According to r²SCAN, intermetallic BaSr<sub>2</sub>Ca<sub>6</sub> (space group P-6m2) has a Ca–Ca nearest-neighbor distance of 3.72 Å, a Ba–Ba nearest-neighbor distance of 4.07 Å and a Sr–Sr nearest-neighbor distance of 4.07 Å. According to r²SCAN, Y<sub>2</sub>CoIrSi<sub>4</sub> (yttrium cobalt iridium silicide) (space group Amm2) has a minimum Co–Si interatomic distance of 2.20 Å, a minimum Ir–Si interatomic distance of 2.33 Å and a minimum Y–Si interatomic distance of 3.01 Å. At the r2SCAN+U level, Mn2Fe3Sn(PO4)6 (space group P1) shows a minimum P–O interatomic distance of 1.51 Å, a minimum Fe–O interatomic distance of 1.91 Å, a minimum Sn–O interatomic distance of 1.97 Å and a minimum Mn–O interatomic distance of 2.08 Å. According to r²SCAN, PdCaP<sub>2</sub>O<sub>7</sub> (space group Imma) has a minimum P–O interatomic distance of 1.48 Å, a minimum Pd–O interatomic distance of 2.03 Å and a minimum Ca–O interatomic distance of 2.28 Å. According to r2SCAN+rVV10, CmSbSe (space group P4/nmm) has a Sb–Sb nearest-neighbor distance of 2.95 Å and a d<sub>NN</sub>(Cm–Se) of 2.96 Å. According to r2SCAN+U, K<sub>4</sub>Cr<sub>2</sub>O<sub>7</sub> (potassium chromium oxide) (space group C2) has a minimum Cr–O interatomic distance of 1.66 Å and a minimum K–O interatomic distance of 2.54 Å. According to r2SCAN+rVV10, CuNpBr6 (space group C2) has a minimum Cu–Br interatomic distance of 2.39 Å and a minimum Np–Br interatomic distance of 2.67 Å. At the r²SCAN level, SrTa<sub>2</sub>V<sub>2</sub>O<sub>11</sub> (strontium tantalum vanadium oxide) (space group Cm) shows a minimum V–O interatomic distance of 1.63 Å, a minimum Ta–O interatomic distance of 1.90 Å and a minimum Sr–O interatomic distance of 2.58 Å. At the r²SCAN level, intermetallic LaSc<sub>2</sub>Pd<sub>4</sub>Zn (space group R-3m) shows a minimum Pd–Zn interatomic distance of 2.62 Å, a minimum Sc–Pd interatomic distance of 2.70 Å and a minimum La–Pd interatomic distance of 3.18 Å. At the r2SCAN+rVV10 level, K<sub>4</sub>CeU<sub>3</sub>S<sub>8</sub> (potassium cerium uranium sulfide) (space group R-3m) shows a minimum U–S interatomic distance of 2.83 Å, a minimum Ce–S interatomic distance of 2.86 Å and a minimum K–S interatomic distance of 3.17 Å. According to r²SCAN, Sr<sub>3</sub>Cu<sub>2</sub>Cd<sub>2</sub>As<sub>4</sub> (strontium copper cadmium arsenide) (space group P-3m1) has a minimum Cu–As interatomic distance of 2.51 Å, a minimum Cd–As interatomic distance of 2.67 Å and a minimum Sr–As interatomic distance of 3.15 Å. According to r²SCAN, intermetallic Sc<sub>3</sub>Ru<sub>2</sub>Ga (space group P4/mmm) has a minimum Sc–Ru interatomic distance of 2.73 Å and a minimum Sc–Ga interatomic distance of 2.90 Å. According to r2SCAN+rVV10, C<sub>16</sub>H<sub>18</sub>ClN<sub>3</sub>O<sub>2</sub> (space group P-1) has a minimum H–O interatomic distance of 0.97 Å, a minimum H–N interatomic distance of 1.03 Å, a minimum C–H interatomic distance of 1.08 Å, a N–N nearest-neighbor distance of 1.33 Å, a minimum C–N interatomic distance of 1.34 Å and a C–C nearest-neighbor distance of 1.37 Å. According to r²SCAN, intermetallic Ni<sub>2</sub>RhCu (space group I4/mmm) has a Ni–Ni nearest-neighbor distance of 2.54 Å and a minimum Rh–Cu interatomic distance of 2.54 Å. At the r2SCAN+rVV10 level, CaAu2F12 (space group P-4m2) shows a minimum Au–F interatomic distance of 1.89 Å and a minimum Ca–F interatomic distance of 2.48 Å. At the r²SCAN level, Ca2Au3Ga4Sb (space group P-4m2) shows a minimum Au–Ga interatomic distance of 2.48 Å, a minimum Ga–Sb interatomic distance of 2.75 Å and a minimum Ca–Au interatomic distance of 3.30 Å.